Task: estimate the DFT-LDA result for CdHgC2N4 in P-3m1 (3 + 3 superlattice) (remark: doubtful: it includes the strain energy of another functional's geometry).
Answer: formation enthalpy 0.1 eV per atom

Q: What does optB88-vdW give for Zn$_{2}$HfSnO$_{6}$ (zinc hafnium tin oxide) in R3 (superlattice with 2/2 periodicity) (remark: doubtful: it includes the strain energy of another functional's geometry)?
A: The formation enthalpy is -2.3 eV per atom.

Task: estimate the rVV10 result for a two-dimensional (2D) nanosheet of AlGaSeS.
Answer: formation enthalpy -0.7 eV per atom

Q: What does DFT (PBEsol) give for Ni2GaSnAl in P2/m (1 + 1 superlattice)?
A: The formation enthalpy is -0.4 eV per atom.

Task: estimate the r2SCAN meta-GGA result for GdCsSeS in P2/m (superlattice with 1/1 periodicity) (remark: doubtful: it includes the strain energy of another functional's geometry).
Answer: formation enthalpy -2.0 eV per atom

Q: What does DFT (PBEsol) give for RuPSe in P2$_{1}$/c?
A: The formation enthalpy is -0.5 eV per atom.

Q: What does HSE06 hybrid DFT give for Co$_{2}$Mn$_{2}$SiGe in P-6m2 (superlattice with 1/1 periodicity) (remark: doubtful: it includes the strain energy of another functional's geometry)?
A: The formation enthalpy is -0.1 eV per atom.

Experimentally, TiSi (Pnma) has a formation enthalpy of -159 kJ/mol.
Task: estimate the SCAN result for B27 titanium monosilicide (remark: doubtful: it includes the strain energy of another functional's geometry).
Answer: formation enthalpy -0.8 eV per atom

Task: estimate the r2SCAN meta-GGA result for intermetallic Nb$_{2}$NiRu in Pmma (superlattice with 2/2 periodicity).
Answer: formation enthalpy -0.2 eV per atom

Q: What does DFT (PBEsol) give for intermetallic NbMnNi$_{2}$ in I4/mmm?
A: The formation enthalpy is -0.2 eV per atom.

Task: estimate the r2SCAN meta-GGA result for KCsCAs$_{2}$ in C2/m (superlattice with 4/4 periodicity).
Answer: formation enthalpy -0.1 eV per atom

Q: What does r2SCAN meta-GGA give for Sr$_{2}$Ni$_{4}$GaGe (strontium nickel gallium germanide) in Pmm2 (superlattice with 1/1 periodicity)?
A: The formation enthalpy is -0.4 eV per atom.

Q: What does MACE-MPA-0 (machine-learned potential) give for Ag$_{2}$AlGaO$_{4}$ (silver aluminum gallium oxide) in R-3m (superlattice with 1/1 periodicity)?
A: The formation enthalpy is -1.7 eV per atom.

Q: What does TM give for In$_{2}$Ag$_{3}$Au$_{3}$Sb$_{2}$ (indium silver gold antimonide) in Pmm2 (superlattice with 1/1 periodicity) (remark: doubtful: it includes the strain energy of another functional's geometry)?
A: The formation enthalpy is 0.0 eV per atom.

Q: What does rSCAN give for Ru$_{2}$SiGe in Fm-3m (superlattice with 1/1 periodicity) (remark: doubtful: it includes the strain energy of another functional's geometry)?
A: The formation enthalpy is -0.4 eV per atom.

Task: estimate the r2SCAN meta-GGA result for YIrAs (yttrium iridium arsenide) in I4$_{1}$md.
Answer: formation enthalpy -1.1 eV per atom

Task: estimate the PET-OMAD-S (machine-learned potential) result for Al$_{2}$SbAs in P-3m1 (superlattice with 2/2 periodicity).
Answer: formation enthalpy -0.1 eV per atom

Measurements on Mo2C (β, hexagonal, P63/mmc) find a formation enthalpy of -46 kJ/mol (298 K).
Task: estimate the DFT (PBEsol) result for dimolybdenum carbide in P-3m1.
Answer: formation enthalpy -0.1 eV per atom

Task: estimate the AM05 result for intermetallic HfZrAl$_{3}$ in C2 (superlattice with 4/4 periodicity) (remark: doubtful: it includes the strain energy of another functional's geometry).
Answer: formation enthalpy -0.5 eV per atom

Task: estimate the SG4 result for PbCdAsP in P-4 (superlattice with 2/2 periodicity).
Answer: formation enthalpy 0.2 eV per atom

Task: estimate the optB86b-vdW result for Sr3Ca3Sn2O in P-3m1 (2 + 2 superlattice) (remark: doubtful: it includes the strain energy of another functional's geometry).
Answer: formation enthalpy -1.1 eV per atom

Task: estimate the PET-OMat-S (machine-learned potential) result for InScTeSe in Pm (superlattice with 1/1 periodicity).
Answer: formation enthalpy -1.0 eV per atom

Task: estimate the RPA@r2SCAN result for CsBrCl2 in R-3m.
Answer: formation enthalpy -1.3 eV per atom

Task: estimate the rMS-RPBEl result for intermetallic Co$_{4}$NiAg in Amm2 (remark: doubtful: it includes the strain energy of another functional's geometry).
Answer: formation enthalpy 0.2 eV per atom

Q: What does vdW-DF2 give for In$_{2}$Cu$_{2}$Mg$_{4}$SrBa in P4mm (superlattice with 1/1 periodicity) (remark: doubtful: it includes the strain energy of another functional's geometry)?
A: The formation enthalpy is -0.2 eV per atom.

Q: What does PET-OMAD-S (machine-learned potential) give for HfTiV4Mo2N4 in Pmn21 (2 + 2 superlattice)?
A: The formation enthalpy is -0.9 eV per atom.

Task: estimate the r2SCAN meta-GGA result for intermetallic TaW$_{3}$ in Immm.
Answer: formation enthalpy -0.1 eV per atom

Task: estimate the RPA@r2SCAN result for Cd$_{2}$ScN (cadmium scandium nitride) in R-3m.
Answer: formation enthalpy 0.3 eV per atom

Q: What does r2SCAN meta-GGA give for Cs$_{6}$TeSe$_{5}$ in P31m?
A: The formation enthalpy is -1.1 eV per atom.

Task: estimate the RPA@r2SCAN result for Cu2Zn2Ge in P-3m1.
Answer: formation enthalpy 0.0 eV per atom

Task: estimate the DFT-LDA result for phi-In$_{2}$Ag (remark: doubtful: it includes the strain energy of another functional's geometry).
Answer: formation enthalpy 0.0 eV per atom

Task: estimate the DFT-LDA result for Hf2CrCd in P4/mmm (remark: doubtful: it includes the strain energy of another functional's geometry).
Answer: formation enthalpy 0.0 eV per atom